DFT results

According to GGA-PBEsol, Cs2ClBr [R-3m] (remark: without LO-TO splitting) has an ω_max(Γ) of 113 1/cm.